Within HSE06 on r²SCAN geometries, substitutional Mn solute on the Al site at the (0001) growth fault (I1) in AlN (P6_3mc) (in the q = -1 charge state) (remark: not checked against measurements) is found to have a dopant segregation energy at the site closest to the fault plane, taken from the side of the polar fault with the lower dopant energy, negative values meaning segregation is favored of 0.125 eV and a dopant segregation energy at the most favorable site near the fault, taken from the side of the polar fault with the lower dopant energy, negative values meaning segregation is favored of -0.024 eV. Within r²SCAN (VASP), Zr_Ge at the (111) CTB in Ge (Fd-3m) (in the q = 0 charge state) (remark: not checked against measurements; a lower structure may be missing) is found to have a segregation energy at the site closest to the fault plane (negative = bound) of -0.094 eV, a segregation energy at the lowest-energy site near the fault (negative = bound) of -0.461 eV and a change in fault energy per 1% of sites, estimated for a dilute random solid solution of -12.9 mJ/m². Substitutional Te solute on the N site at the (0001) growth fault (I1) in InN (P6_3mc) (in the q = +1 charge state) was studied in DFT (r2SCAN) (remark: not checked against measurements), where its dopant segregation energy at the site closest to the fault plane, taken from the side of the polar fault with the lower dopant energy, negative values meaning segregation is favored equals -0.032 eV and its dopant segregation energy at the most favorable site near the fault, taken from the side of the polar fault with the lower dopant energy, negative values meaning segregation is favored equals -0.062 eV. Sulfur substituting for silicon at a (0001) quadruple Shockley-type stacking fault, (4,4) in Zhdanov notation, in SiC (P6_3mc) (4H polytype, Zhdanov notation read towards the Si face, charge state 0) was studied in r²SCAN (VASP) (remark: not checked against measurements; a lower structure may be missing), where its segregation energy at the site closest to the fault plane (relative to the bulk cubic site, negative if bound) equals -0.011 eV and its segregation energy at the most favorable site near the fault (relative to the bulk cubic site, negative if bound) equals -0.125 eV. Within RPBE on rescaled rev-vdW-DF2 geometries, the Al_Co defect 3.0 Å beneath the Co/Si-terminated (100) surface of CoSi (remark: the same calculation in rev-vdW-DF2 missed its lab check on pure metals) is found to have a seg. energy (ref. like site at depth 4.3 Å, negative favors this site) of -0.38 eV. Sb substituting for Au at the unstable stacking fault for 1/6[11-2] slip on (111) in Au (Fm-3m) was studied in PBEsol on r²SCAN geometries (remark: not checked against measurements), where its segregation energy at the site closest to the fault plane (negative = bound) equals -0.133 eV. An interstitial hydrogen atom at an extrinsic-type stacking fault lying in the (111) plane of GaAs (F-43m) (in the q = +1 charge state) was studied in HSE06 on r²SCAN geometries (VASP) (remark: not checked against measurements; uncertain by about 0.005 eV from the potential step across the fault), where its ΔE_seg (most stable site in or adjacent to the polar fault vs. the side where the guest is lower in energy, < 0 if bound) equals -0.050 eV. Within PBEsol on rescaled r²SCAN geometries (VASP), P on Ru's site at the intrinsic stacking fault on (111) in Ru (Fm-3m) (remark: not checked against measurements; the reference site may not be converged) is found to have a segregation energy at the site closest to the fault plane (negative = bound) of 0.323 eV and a segregation energy at the lowest-energy site near the fault (negative = bound) of -0.021 eV.